Simulation summary

Q: What does HSE06 ΔSCF on r²SCAN+rVV10 geometries give for a surface Zr atom (bonded to 6 O, and to N of the adsorbate; 0.8 Å below the adsorbate-free surface's top heavy atom; one of 2 alike) beside intact adsorbed Zr(NMe2)4 on pristine (-111) facet of m-ZrO2 (coverage 0.75 × 10¹⁴ cm⁻²) (remark: its lab check passed, but had no case like this; at best metastable, as a reacted form is lower; less sure for a transition metal in a compound)?
A: The XPS chemical shift of Zr 3d5/2 from the substrate component is -0.27 eV.